Computed values

intermediate in the aqueous cleavage of the Si-O bond of Si(OH)3-OSiH3 (a cluster model of SiO2) by water, 2 further explicit waters, in pure water, associative path; at this point: adduct by ωB97M-V/SMD//B3LYP-D4 -> WBI of the Si–O bond to the leaving group 0.62, q_IAO(central Si) 1.89 e, IAO partial charge of the leaving oxygen atom -1.04 e
third transition state in the aqueous cleavage of the Si-O bond of SiF3-OSiH3 (a cluster model of SiO2) by F⁻ with NH4⁺, 3 further explicit waters, etchant at 1 mol/L, its parts already together, associative path; at this point: 3 H transfers by ωB97M-V/SMD//B3LYP-D4 -> WBI of the Si–O bond to the leaving group 0.50, q_IAO(central Si) 1.95 e, IAO partial charge of the leaving oxygen atom -0.99 e
second intermediate in the aqueous cleavage of the Si-O bond of Si(OSiH3)2(NH2)-OSiH3 (a cluster model of silicon oxynitride) by HF with H3O⁺, 3 further explicit waters, etchant at 1 mol/L, its parts already together, associative path; at this point: adduct by ωB97M-V/SMD//B3LYP-D4 -> WBI of the Si–O bond to the leaving group 0.53, q_IAO(central Si) 1.84 e, IAO partial charge of the leaving oxygen atom -0.96 e, Wiberg bond order of the new Si–F bond 0.51
second transition state in the aqueous cleavage of the Si-O bond of Si(CH3)3-OSiH3 (a cluster model of a low-k organosilicate) by NH2O⁻, 3 further explicit waters, etchant at 1 mol/L, associative path; at this point: Si-O breaks by ωB97M-V/SMD//B3LYP-D4 -> WBI of the Si–O bond to the leaving group 0.20, q_IAO(central Si) 1.52 e, IAO partial charge of the leaving oxygen atom -1.05 e
the second transition state in the aqueous cleavage of the Si-O bond of Si(OH)2F-OSiH3 (a cluster model of SiO2) by HF, no further explicit waters, etchant at 1 mol/L, associative path; at this point: H transfer by ωB97M-V/SMD//B3LYP-D4 -> WBI of the Si–O bond to the leaving group 0.44, q_IAO(central Si) 2.01 e, IAO partial charge of the leaving oxygen atom -0.95 e
second transition state in the aqueous cleavage of the Si-O bond of SiF3-OSiH3 (a cluster model of SiO2) by F⁻ with NH4⁺, 3 further explicit waters, etchant at 1 mol/L, its parts already together, associative path; at this point: Si-O forms by ωB97M-V/SMD//B3LYP-D4 -> WBI of the Si–O bond to the leaving group 0.64, q_IAO(central Si) 2.02 e, IAO partial charge of the leaving oxygen atom -1.01 e, Wiberg bond index of the forming Si–O bond 0.07
TS1 for Si–O bond cleavage in Si(OSiH3)F2-OSiH3 (SiO2 cluster model) by aqueous NH2O⁻, 3 further explicit waters, etchant at 1 mol/L, associative path; at this point: Si-O forms and H transfer by ωB97M-V/SMD//B3LYP-D4 -> WBI of the Si–O bond to the leaving group 0.75, q_IAO(central Si) 2.02 e, IAO partial charge of the leaving oxygen atom -1.02 e, Wiberg bond index of the forming Si–O bond 0.20
first transition state in the aqueous cleavage of the Si-O bond of Si(OH)3-OB(OH)2 (a cluster model of borosilicate glass) by acid hydrolysis with H3O⁺, 3 further explicit waters, etchant at 1 mol/L, associative path; at this point: Si-O forms and H transfer by ωB97M-V/SMD//B3LYP-D4 -> WBI of the Si–O bond to the leaving group 0.46, q_IAO(central Si) 1.90 e, IAO partial charge of the leaving oxygen atom -0.76 e, Wiberg bond index of the forming Si–O bond 0.36
first transition state in the aqueous cleavage of the Si-O bond of SiF2-O in the ring SiF2O(SiH2O)4 (a cluster model of SiO2) by water (helped by H3PO4), 3 further explicit waters, etchant at 1 mol/L, associative path; at this point: Si-O forms and H transfer by ωB97M-V/SMD//B3LYP-D4 -> WBI of the Si–O bond to the leaving group 0.68, q_IAO(central Si) 1.97 e, IAO partial charge of the leaving oxygen atom -1.02 e, Wiberg bond index of the forming Si–O bond 0.42
the first intermediate in the aqueous cleavage of the Si-O bond of Si(OSiH3)(OH)2-OH (a cluster model of SiO2) by HF2⁻, 3 further explicit waters, etchant at 1 mol/L, associative path; at this point: adduct by ωB97M-V/SMD//B3LYP-D4 -> WBI of the Si–O bond to the leaving group 0.66, q_IAO(central Si) 1.90 e, IAO partial charge of the leaving oxygen atom -0.89 e, Wiberg bond order of the new Si–F bond 0.47
the first intermediate in the aqueous cleavage of the Si-O bond of Si(OH)2F-OSiH3 (a cluster model of SiO2) by H2SO4, 3 further explicit waters, etchant at 1 mol/L, its parts already together, associative path; at this point: adduct by ωB97M-V/SMD//B3LYP-D4 -> WBI of the Si–O bond to the leaving group 0.71, q_IAO(central Si) 1.94 e, IAO partial charge of the leaving oxygen atom -1.02 e
TS3 (SiF3-OSi(OSiH3)3 + H3PO4, Si–O cleavage path, SiO2 cluster model, aq.), 3 further explicit waters, etchant at 1 mol/L, associative path; at this point: Si-O breaks by ωB97M-V/SMD//B3LYP-D4 -> WBI of the Si–O bond to the leaving group 0.21, q_IAO(central Si) 2.09 e, IAO partial charge of the leaving oxygen atom -0.87 e